Computed values

compound; symmetry; functional; result
InAlP₂; I4̄2d, #122; the study of doping limits (r2SCAN, against HSE06's band edges); "lowest Fermi level attainable by p-type doping, referenced to the VBM -0.11 eV; n-type doping limit below the conduction band minimum -0.37 eV; max(n-type doping limit below CBM, p-type doping limit above VBM) -0.11 eV"
PbSn2O6; P42/mnm; the study of doping limits (r2SCAN, against HSE06's band edges); "lowest Fermi level attainable by p-type doping, referenced to the VBM 0.50 eV; n-type doping limit below the conduction band minimum -2.13 eV"
SnSiO4; I41/amd; the study of doping limits (r2SCAN, against HSE06's band edges); "lowest Fermi level attainable by p-type doping, referenced to the VBM 1.66 eV; n-type doping limit below the conduction band minimum -1.06 eV"
YAg₄Sc₃S₈; P3m1, #156; the study of doping limits (r2SCAN, against HSE06's band edges); "lowest Fermi level attainable by p-type doping, referenced to the VBM 0.88 eV; n-type doping limit below the conduction band minimum 1.27 eV; doping limit (lesser of n-type and p-type) 0.88 eV"
NdZnAsO; P4/nmm, #129; the study of doping limits (r2SCAN, against HSE06's band edges); "lowest Fermi level attainable by p-type doping, referenced to the VBM -0.80 eV; n-type doping limit below the conduction band minimum 0.54 eV"
Be₄Se₃S; P4̄3m, #215; the study of doping limits (r2SCAN, against HSE06's band edges); "lowest Fermi level attainable by p-type doping, referenced to the VBM -0.57 eV; n-type doping limit below the conduction band minimum 0.21 eV"
InGa₃O₃N₂; P6₃/mmc, #194; the study of doping limits (r2SCAN, against HSE06's band edges); "lowest Fermi level attainable by p-type doping, referenced to the VBM 2.62 eV; n-type doping limit below the conduction band minimum -0.60 eV"
rhombohedral potassium niobate; -; the study of doping limits (r2SCAN, against HSE06's band edges); "lowest Fermi level attainable by p-type doping, referenced to the VBM 1.13 eV; n-type doping limit below the conduction band minimum -0.94 eV"
La₃SbS₆; P6₃, #173; the study of doping limits (r2SCAN, against HSE06's band edges); "lowest Fermi level attainable by p-type doping, referenced to the VBM 1.00 eV; n-type doping limit below the conduction band minimum 0.44 eV; doping limit (lesser of n-type and p-type) 0.44 eV"
YBiSc₂S₆; R3, #146; the study of doping limits (r2SCAN, against HSE06's band edges); "lowest Fermi level attainable by p-type doping, referenced to the VBM 0.21 eV; n-type doping limit below the conduction band minimum 0.88 eV; max(n-type doping limit below CBM, p-type doping limit above VBM) 0.88 eV"
cadmium silicon phosphide; Pna2₁, #33; the study of doping limits (r2SCAN, against HSE06's band edges); "lowest Fermi level attainable by p-type doping, referenced to the VBM 0.00 eV; n-type doping limit below the conduction band minimum 0.18 eV; max(n-type doping limit below CBM, p-type doping limit above VBM) 0.18 eV"
CdInPTe; R3m, #160; the study of doping limits (r2SCAN+rVV10, against HSE06's band edges); "lowest Fermi level attainable by p-type doping, referenced to the VBM 0.15 eV; n-type doping limit below the conduction band minimum -0.59 eV"